Simulation summary

crystal  space group  functional  average volume per atom [Å3/atom]
Ir3La6Te  P2_1/m, No. 11  r2SCAN meta-GGA  30.9